Computed values

1. IrCu3Al5(010) slab (Imm2), 19.5 Å slab: DFT (PBEsol) ⟨d_NN⟩ 2.485 Å, film thickness measured between the outermost atomic centers 17.68 Å, minimum distance between any two atoms 2.441 Å
2. CoFe, (001) surface slab, ~8 Å thick ({110} of the parent cubic lattice), outermost Fe replaced by Cu: DFT (PBEsol) ⟨d_NN⟩ 2.358 Å, out-of-plane distance between the outermost atoms 5.999 Å, minimum distance d_min from a substitution site to any atom in the rest of the slab 2.423 Å
3. MgCdZn2S4 (P3m1), (11-20) surface, 7.9 Å film: DFT (PBE) ⟨d_NN⟩ 2.344 Å, film thickness measured between the outermost atomic centers 6.599 Å, minimum distance between any two atoms 2.266 Å
4. Ta2O5(110) slab (Cmmm), 11.1 Å slab: DFT (PBE) ⟨d_NN⟩ 1.914 Å, film thickness measured between the outermost atomic centers 9.581 Å, minimum distance between any two atoms 1.839 Å
5. NbAs (I41md), (110) surface, 4.8 Å film: DFT-LDA ⟨d_NN⟩ 2.570 Å, film thickness measured between the outermost atomic centers 3.949 Å, minimum distance between any two atoms 2.551 Å
6. InAlGaAs3(110) slab (C222_1), 16.5 Å slab: DFT (PBEsol) ⟨d_NN⟩ 2.517 Å, film thickness measured between the outermost atomic centers 15.48 Å, minimum distance between any two atoms 2.443 Å
7. BaZnF4(010) slab (Cmc2_1), 14.6 Å slab: DFT (r2SCAN) ⟨d_NN⟩ 2.099 Å, film thickness measured between the outermost atomic centers 12.81 Å, minimum distance between any two atoms 1.938 Å
8. W, (001) film, about 14 Å thick, with Ti for the outermost W: DFT-LDA ⟨d_NN⟩ 2.685 Å, out-of-plane distance between the outermost atoms 12.29 Å, minimum distance d_min from a substitution site to any atom in the rest of the slab 2.658 Å
9. Fe3Al(110) slab (Fm-3m), 8.1 Å slab: DFT (PBE) ⟨d_NN⟩ 2.456 Å, film thickness measured between the outermost atomic centers 6.528 Å, minimum distance between any two atoms 2.407 Å
10. Sc2SeTe2 (R3m), two-dimensional structure, thickness 1 layer: PBE+D3(BJ) ⟨d_NN⟩ 2.776 Å, out-of-plane distance between the outermost atoms 6.705 Å, lattice constant a 4.009 Å
11. TlGaSeTe (P3m1), two-dimensional structure, thickness 1 layer: PBE+D3(BJ) ⟨d_NN⟩ 2.670 Å, out-of-plane distance between the outermost atoms 5.265 Å, lattice constant a 4.095 Å
12. ScCuSi(10-10) slab (P-62m), 11.0 Å slab: DFT (PBEsol) ⟨d_NN⟩ 2.531 Å, film thickness measured between the outermost atomic centers 9.991 Å, minimum distance between any two atoms 2.419 Å
13. Pb2SSe(010) slab (C2/m), 6.3 Å slab: DFT-LDA ⟨d_NN⟩ 2.848 Å, film thickness measured between the outermost atomic centers 4.154 Å, minimum distance between any two atoms 2.759 Å
14. face-centered cubic Pd(001) slab, 5.8 Å slab: DFT (PBEsol) ⟨d_NN⟩ 2.721 Å, film thickness measured between the outermost atomic centers 3.813 Å, minimum distance between any two atoms 2.721 Å
15. Na2Te (Fm-3m), (110) surface, 15.5 Å film: DFT (PBE) ⟨d_NN⟩ 3.123 Å, film thickness measured between the outermost atomic centers 12.90 Å, minimum distance between any two atoms 3.076 Å
16. Ba2Te3(110) slab (I4_1md), 9.4 Å slab: DFT (PBE) ⟨d_NN⟩ 3.168 Å, film thickness measured between the outermost atomic centers 8.868 Å, minimum distance between any two atoms 2.813 Å